Simulation summary

Task: estimate the r2SCAN+rVV10 result for trigonal ordered Ge1.5Si0.5C in P3m1 (at 1 GPa).
Answer: mean atomic volume 15.1 Å³/atom

Task: estimate the PET-OMat-S+D3(BJ) (machine-learned potential) result for trigonal ordered In0.75Ga0.25Se0.5S0.5 in P3m1.
Answer: compression modulus 30 GPa